m-hafnium oxide, scandium–copper defect pair (Sc$_{Hf}$–Cu$_{i}$), charge -1, spin 1/2, about C1 symmetry, nucleus: O with 1 Cu at 1.94 Å, 2 Hf at 2.09 to 2.13 Å and 1 Sc at 2.14 Å, 1.94 Å from the atom with the most spin
functional: HSE06
remark: this charge is never the stable one
N$_p$↑ − N$_p$↓ in the atom's PAW sphere: 0.051 electrons